First-principles data

* GeSiC₂ in No. 187: rev-vdW-DF2 frequency of the lowest Γ-point optical mode (negative values denote imaginary frequencies) 44.76 cm-1
* orthorhombic SiS2 in Ibam, at 8 GPa: PBE+D3(BJ) frequency of the lowest Γ-point optical mode (negative values denote imaginary frequencies) 154.3 cm-1, average ε∞ 6.104, polarization-averaged long-wavelength refractive index 2.470
* BaSrTi₂O₆ (BST50) in No. 225: PET-OMAD-S+D3(BJ) (machine-learned potential) frequency of the lowest Γ-point optical mode (negative values denote imaginary frequencies) -68.33 cm-1
* Al₄P₂AsSb in No. 25, +1.5% [100] uniaxial strain: PBE frequency of the lowest Γ-point optical mode (negative values denote imaginary frequencies) 72.57 cm-1
* PdCo₂ in No. 164: PET-OMat-S (machine-learned potential) frequency of the lowest Γ-point optical mode (negative values denote imaginary frequencies) 89.88 cm-1
* SiGe in No. 40, +1% [010] uniaxial strain: PBEsol frequency of the lowest Γ-point optical mode (negative values denote imaginary frequencies) 64.73 cm-1
* GdPtHgAg in No. 216: PET-OMat-S (machine-learned potential) frequency of the lowest Γ-point optical mode (negative values denote imaginary frequencies) 50.37 cm-1
* wurtzite indium phosphide, at a pressure of 0.5 GPa: Vashishta (force field) frequency of the lowest Γ-point optical mode (negative values denote imaginary frequencies) 76.63 cm-1
* BiSbI₆, sheet: SevenNet-l3i5+D3(BJ) (machine-learned potential) frequency of the lowest Γ-point optical mode (negative values denote imaginary frequencies) 29.30 cm-1
* GaAlO₃ in No. 155: LDA frequency of the lowest Γ-point optical mode (negative values denote imaginary frequencies) 202.3 cm-1, average ε∞ 3.697, polarization-averaged long-wavelength refractive index 1.923, double refraction (ne − no) -0.027
* VCoSi in No. 216, (001) biaxial strain, ε = -3%: PBEsol frequency of the lowest Γ-point optical mode (negative values denote imaginary frequencies) 298.3 cm-1
* NaYF₄ (sodium yttrium fluoride) in No. 166: PET-MAD-S 1.6 (machine-learned potential) frequency of the lowest Γ-point optical mode (negative values denote imaginary frequencies) 113.4 cm-1
* α-calcium fluoride, (001) biaxial strain, ε = +1%: PBE frequency of the lowest Γ-point optical mode (negative values denote imaginary frequencies) 219.6 cm-1
* beta-MoGe2 in I4/mmm, -1% biaxial strain in the (001) plane: PET-OMat-S (machine-learned potential) frequency of the lowest Γ-point optical mode (negative values denote imaginary frequencies) 181.2 cm-1
* CuMgHBr₂ in No. 10: MACE-MPA-0 (machine-learned potential) frequency of the lowest Γ-point optical mode (negative values denote imaginary frequencies) -34.10 cm-1
* wurtzite aluminum arsenide: PBEsol frequency of the lowest Γ-point optical mode (negative values denote imaginary frequencies) 66.90 cm-1